Simulation summary

a perfect crystal of bcc W, pulled normal to (112) at 0 K with the lateral lattice held and no shear, in its smallest cell, which allows no slip by DFT (PBEsol) (remark: not checked against measurements) => ideal tensile strength (maximum normal stress) 52.3 GPa
Co (P63/mmc), in tension along [10-10], other stresses relaxed by RPBE (remark: the same calculation in PBEsol missed its lab check; in PBEsol an instability sets in before the peak) => ideal tensile strength σ_ideal at the first Cauchy stress maximum 24.7 GPa